First-principles data

Formula, System, Theory, Remark, Layer-resolved density of states at E_F for cation layer 1 [per eV per cation], Layer-resolved density of states at E_F for cation layer 2 [per eV per cation], Layer-resolved density of states at E_F for cation layer 3 [per eV per cation], Layer-resolved density of states at E_F for cation layer 4 [per eV per cation], Layer-resolved density of states at E_F for cation layer 5 [per eV per cation], Layer-resolved density of states at E_F for cation layer 6 [per eV per cation]
wurtzite AlN(0001) slab between two MoSi2(110) contacts held at equal potential, "8 cation planes thick, tetragonal MoSi2 strained to fit the film, abrupt single-domain model, polarized from bottom to top, with one N vacancy in the outermost layer at the top interface, one per 75 Å², neutral cell, planes counted from the interface that the polarization points away from", r²SCAN+rVV10, not checked against measurements; an electrode reconstructed, 0.0044, 0.00035, 4.9e-05, 3e-05, 0.00015, 0.0016